First-principles data

r²SCAN predicts that Au₅In (space group C2/m, monoclinic) has an interband ε2 (3 eV) of 7.4 and an interband ε2 (5 eV) of 4.8.
r²SCAN gives Sc₅Sn₂Si₂ (space group Cmce, orthorhombic) an interband ε2 (0.5 eV) of 47, an interband ε2 (0.75 eV) of 43, an interband ε2 (1 eV) of 32, an interband ε2 (1.25 eV) of 21, an interband ε2 (1.5 eV) of 16 and an interband ε2 (2 eV) of 15.
r²SCAN predicts that Sc₂Ir₅ZnB₂ (space group P4/mbm, tetragonal) has an interband ε2 (0.5 eV) of 28, an interband ε2 (0.75 eV) of 11, an interband ε2 (1 eV) of 16, an interband ε2 (1.25 eV) of 19, an interband ε2 (1.5 eV) of 21 and an interband ε2 (2 eV) of 22.
r²SCAN predicts that Sr₃Zn₂In₉ (space group Immm, orthorhombic) has an interband ε2 (0.5 eV) of 99, an interband ε2 (0.75 eV) of 56, an interband ε2 (1 eV) of 40, an interband ε2 (1.25 eV) of 35, an interband ε2 (1.5 eV) of 30 and an interband ε2 (2 eV) of 25.
r²SCAN predicts that Mg₃IrPd₂Ga₃ (space group P6̄2m, hexagonal) has an interband ε2 (0.5 eV) of 88, an interband ε2 (0.75 eV) of 41, an interband ε2 (1 eV) of 37, an interband ε2 (1.25 eV) of 27, an interband ε2 (1.5 eV) of 25 and an interband ε2 (2 eV) of 12.
r²SCAN gives NiPdSn4 (space group P4/mmm) an interband ε2 (3 eV) of 14 and an interband ε2 (5 eV) of 7.0.
r²SCAN gives NaCaPt₂P₂ (space group Pmc2₁, orthorhombic) an interband ε2 (0.5 eV) of 14, an interband ε2 (0.75 eV) of 12, an interband ε2 (1 eV) of 4.2, an interband ε2 (1.25 eV) of 2.1, an interband ε2 (1.5 eV) of 5.2 and an interband ε2 (2 eV) of 20.
r²SCAN predicts that CsCl-type ruthenium monosilicide has an interband ε2 (0.5 eV) of 17, an interband ε2 (0.75 eV) of 10, an interband ε2 (1 eV) of 7.4, an interband ε2 (1.25 eV) of 6.7, an interband ε2 (1.5 eV) of 8.5 and an interband ε2 (2 eV) of 11.
r²SCAN gives CaPdAuGa₂ (space group P4/nmm, tetragonal) an interband ε2 (3 eV) of 6.4 and an interband ε2 (5 eV) of 6.5.
r²SCAN gives HfZr₃C₂Te₂ (space group P3m1, trigonal) an interband ε2 (3 eV) of 9.6 and an interband ε2 (5 eV) of 12.
r²SCAN predicts that La₂Pd₃Ga₄Si (space group P4̄m2, tetragonal) has an interband ε2 (0.5 eV) of 78, an interband ε2 (0.75 eV) of 55, an interband ε2 (1 eV) of 32, an interband ε2 (1.25 eV) of 26, an interband ε2 (1.5 eV) of 22 and an interband ε2 (2 eV) of 17.
r²SCAN gives FeRh₂Zn (space group P4/mmm, tetragonal) an interband ε2 (3 eV) of 18 and an interband ε2 (5 eV) of 6.1.